- AlN(10-10) with one OH adsorbed at each top-layer Al site and one H at each top-layer N site, intact adsorbed GaMe3, surface coverage 1.08 nm⁻²: r2SCAN on r2SCAN+rVV10 geometries (remark: the surface is metastable, as it has a lower form) vacuum level with the adsorbate relative to that of the adsorbate-free surface 0.57 eV